Computed values

1. ScFe6Ge4 (R-3m, no. 166), 120° magnetically ordered state: SOGGA magnetic moment 0.0 μB per atom
2. Hg3ZnS2Se2 (Cmm2, no. 35): r²SCAN+rVV10 (remark: doubtful: it includes the strain energy of another functional's geometry) formation energy -0.4 eV per atom
3. Ti2CoNiSi2 (R3m, no. 160): PBEsol volume 14 Å³ per atom
4. Li2SiSeO6 (R3): HSE06 density 3.983 g/cm³, mean distance to the nearest neighbour 1.812 Å, lattice constant a 4.696 Å, lattice constant c 14.21 Å, mean distance from the Se site to its 6 nearest neighbours 1.784 Å
5. Hg2Be3Se3Te2 (Cm, no. 8), under uniaxial strain of -2% in the [010] direction: r²SCAN volume 23 Å³ per atom
6. Cs2LiRuC6N6 (Fm-3m, no. 225): r²SCAN volume 19 Å³ per atom
7. In2Al3AsSb4 (R3m, no. 160): PBEsol+D3(BJ) volume 29 Å³ per atom
8. GaSnBi (I4mm, no. 107): r²SCAN lattice constant a 3.563 Å, lattice constant c 12.19 Å, density 8.532 g/cm³, mean distance to the nearest neighbour 3.059 Å, shortest distance from Bi to its first shell of neighbours 3.145 Å, longest distance from Bi to its first shell of neighbours 3.587 Å